Q: What does r²SCAN+rVV10 give for Mg2In2Bi3 in P-1?
A: The reflectance (450 nm) is 62 %, the reflectance (550 nm) is 65 %, the reflectance (633 nm) is 64 % and the reflectance (650 nm) is 65 %.

Q: What does r2SCAN give for zinc sulfide in P3m1, no. 156?
A: The gap slope with pressure is 59.0 meV/GPa, the calculated gap slope with log volume is -4.63 eV, the calculated least direct gap slope with log volume is -4.63 eV and the hydrostatic bulk modulus is 78.5 GPa.
Experimentally, ZnS (sphalerite, F-43m) has a bulk modulus of 76.5 GPa (isothermal). Experimentally, ZnS (zinc-blende, F-43m) has a pressure slope of the gap of 67.2 meV/GPa (298 K, direct gap, linear coefficient of quadratic fit, optical absorption).

Q: What does r²SCAN+rVV10 give for the potassium thallium silver bromide KTlAgBr6 in C2, no. 5?
A: The formation energy is -0.77 eV/atom.

Q: What does r²SCAN+U give for Al4Ni13Sb2Si2O28 in C2/m, no. 12?
A: The electrons per atom (filled shells, Sb 5p) is 1.1, the band centre from the valence band top (filled shells, Sb 5p) is -5.24 eV, the electrons per atom (filled shells, Si 3p) is 0.9, the band centre from the valence band top (filled shells, Si 3p) is -5.27 eV, the electrons per atom (filled shells, O 2p) is 5.2 and the band centre from the valence band top (filled shells, O 2p) is -3.49 eV.